Computed values

- hexagonal Ag1 Er1 Mg1 (space group P-62m): r²SCAN density 7.29 g/cm³, energy above competing phases -30 meV/atom, states at Fermi level 0.74 per eV per atom
- (201)-oriented orthorhombic Rh1 Se2 surface (space group Pnma): r²SCAN surface energy 0.63 J/m2
- trigonal Bi1 I2 Li1 S1 (space group P3m1): r2SCAN+D4 volume 32.2 Å³/atom
- tetragonal Mo2 W1 (space group I4/mmm): PBEsol calculated band gap 0.00 eV
- (111)-oriented monoclinic F1 N3 O2 S1 surface (space group Cc): r2SCAN+rVV10 surface energy 0.13 J/m2
- orthorhombic Al1 O4 Rb1 Ti1 (space group Pna2_1): an optimally tuned hybrid (PBE-based, with a spin-orbit correction) calculated excess of the least direct gap over the band gap, by the optimally tuned hybrid 0.00 eV
- TiGe2 (space group Cmcm): LDA bulk modulus 127 GPa
- monoclinic Mo2 Na2 O7 (space group C2/m): r²SCAN density 3.36 g/cm³, cohesive energy 5.21 eV/atom [observed: Mo2 Na2 O7 (orthorhombic, Cmce): density = 3.53 g/cm³]
- Sc15Zr21B4C36 (space group P4/mmm): r²SCAN shear modulus 110 GPa, Young's modulus 275 GPa
- orthorhombic Al1 Se2 Y4 (space group Cmcm): r2SCAN+rVV10 volume 26.2 Å³/atom
- tetragonal Au4 Be1 Cu1 (space group P4/mmm): r²SCAN shear modulus 27 GPa, Young's modulus 76 GPa
- LiNiAu6 (space group Fm-3m), (111) surface: RPBE adsorption energy of H by RPBE 0.02 eV
- (001)-oriented monoclinic Ge4 Ir1 Ni3 surface (space group Pm), treated as non-magnetic: r2SCAN+rVV10 surface energy 1.92 J/m2
- (105)-oriented tetragonal Ag1 H3 Hf1 Zr1 surface (space group P4/nmm): r²SCAN surface energy 1.55 J/m2
- MgCd2TeSe2 (space group Cmc21), start: r²SCAN: G0W0@r2SCAN least direct gap by G0W0 from r2SCAN 2.61 eV, excess of the least direct gap over the band gap by G0W0 from r2SCAN 0.00 eV
- Ru4Zn2Si3 (space group P4/mmm), (001) surface: r²SCAN (remark: on the second side of (001), next to Ru and Zn) barrier to splitting gaseous H2 in r2SCAN 1.33 eV, energy of H2's fragments side by side in r2SCAN 0.42 eV, transition-state energy for splitting H2 in r2SCAN 1.33 eV
- monoclinic Cu2 Hg1 S2 Se2 Si1 (space group C2): r2SCAN+rVV10 magnetic moment 0.00 μB/atom
- SrSc7As4S4 (space group Cmmm): r²SCAN density 4.26 g/cm³, energy above competing phases 36 meV/atom, cohesive energy 5.21 eV/atom, states at Fermi level 0.32 per eV per atom
- monoclinic Ca6 Ga2 O1 (space group P2_1/c): r²SCAN density 2.77 g/cm³, energy above competing phases 63 meV/atom, cohesive energy 3.27 eV/atom, states at Fermi level 0.45 per eV per atom
- KCo2Ge2 (space group I4/mmm): r²SCAN bulk modulus 16 GPa
- trigonal Ge5 Na3 O14 Ta1 (space group P321): r²SCAN volume 12.9 Å³/atom
- TlBa6Lu2Ta3O18 (space group C2/m): r²SCAN volume 14.8 Å³/atom
- Y12O12(CN2)4TeSe (space group P-3m1): DD-RSH-CAM with spin-orbit coupling calculated band gap 1.77 eV
- orthorhombic Mg3 S4 Zn1 (space group Pmn2_1): r²SCAN shear modulus 23 GPa, Young's modulus 62 GPa
- pyrochlore Sc2Si2O7 (space group Fd-3m), (110) surface: r²SCAN (remark: may be polar) surface energy 1.87 J/m2
- (10-13)-oriented trigonal As3 B4 S4 surface (space group P312): r2SCAN+rVV10 (remark: may be polar) surface energy 0.70 J/m2
- monoclinic F1 K1 O5 Rb1 Se1 V1 (space group P2_1/c): r²SCAN magnetic moment 0.00 μB/atom
- (001)-oriented tetragonal Ag2 Al5 Ti1 surface (space group P4/nmm): r²SCAN adsorption energy of F by r2SCAN -2.01 eV
- orthorhombic Al1 As2 Ga1 (space group Pna2_1): HSE06 calculated least direct gap 1.92 eV, density 4.46 g/cm³, energy above competing phases 12 meV/atom
- trigonal As2 Ir2 Sr1 (space group P3_221): r2SCAN+rVV10 bulk modulus 120 GPa
- ZnBeSe2 (space group Pmn21), (120) surface: r²SCAN surface energy 0.39 J/m2
- CsLiZn10Al2 (space group I4/m): r2SCAN+rVV10 bulk modulus 70 GPa